Simulation summary

Task: estimate the r2SCAN result for TaNb4CN4 (110) (space group I4mm) (6.6 Å thin film).
Answer: work function 2.91 eV

Task: estimate the HSE06 result for the (001) surface of ScTiNi (space group Pnma) (7.3 Å film).
Answer: work function 2.71 eV

Q: What does r2SCAN+SOC give for BaAg2Ge2 (100) (space group I4/mmm) (4.6 Å thin film)?
A: The work function is 3.34 eV.

Task: estimate the r2SCAN+SOC result for Ag3SF2 (010) (space group Immm) (4.9 Å thin film) (remark: doubtful).
Answer: work function 5.33 eV

Q: What does r2SCAN+rVV10+SOC give for IrGaAl4 (010) (space group I41/amd) (8.4 Å thin film)?
A: The work function is 4.58 eV.

Task: estimate the r2SCAN result for Hf3Mn2Pd (110) (space group P4/mmm) (4.5 Å thin film).
Answer: work function 4.08 eV

Q: What does PBEsol give for the (001) surface of HfTaSi (space group I4/mmm) (7.2 Å film)?
A: The work function is 3.40 eV.

Q: What does LDA give for the (101) surface of NbW4Mo5 (space group P4/mmm) (9.3 Å film)?
A: The work function is 4.19 eV.

Task: estimate the vdW-DF2 result for the (11-20) surface of Ti3NiS6 (space group R-3) (11.5 Å film).
Answer: work function 5.77 eV

Q: What does PBEsol give for a (001) film of Ti2TaNb8 (about 12 Å thick (on the ordered crystal's own axes))?
A: The work function is 3.76 eV.

Task: estimate the PBEsol result for FeCo6Ni2 (110) (space group Immm) (9.3 Å thin film).
Answer: work function 4.42 eV

Q: What does HISS give for Ba4AgGe (001) (space group C2/c) (9.2 Å thin film)?
A: The work function is 2.26 eV.